First-principles data

substitutional aluminum (Al_In) near the interface in an amorphous Al<sub>2</sub>O<sub>3</sub>-on-In<sub>3</sub>GaZn<sub>2</sub>O<sub>8</sub> stack, both layers amorphous, 6.6 Å into the amorphous In3GaZn2O8 from interface 1; HISS (remark: one site in one model; shallow levels aren't counted); stable charge across the gap of amorphous In3GaZn2O8 0.00 e